First-principles data

FrInS2 (C2/c) / r²SCAN / mean distance between the indium site and the 4 closest atoms 2.483 Å
Ta2IrCo5 (Amm2) / r²SCAN / formation enthalpy -0.17 eV per atom
Mo₂TiS₅Se (Cm) / r2SCAN+rVV10 (remark: without LO-TO splitting) / highest Γ-point phonon frequency 455 1/cm
Ba₂LuO₃Br (P4/nmm) / r2SCAN+D3(BJ) / lowest zone-center optical phonon frequency (negative if imaginary) 37.00 1/cm / mean high-frequency relative permittivity 3.843 / isotropically averaged refractive index n(λ → ∞) 1.960 / Δn (n_e − n_o) 0.034
ordered Hf₀.₅Zr₁.₅In (P3̄m1) / PET-OMAD-S (machine-learned potential) / compression modulus 102 GPa
Ge3Sn2Se4Te (R3m) / r²SCAN / formation enthalpy -0.22 eV per atom
In3Al3N2As4 (P3m1) / MACE-MPA-0 (machine-learned potential) (remark: without LO-TO splitting) / highest Γ-point phonon frequency 675 1/cm
strontium fluorosilicate (SrSiF₆) (R3̄) / DD-RSH-CAM / computed electronic band gap 14.93 eV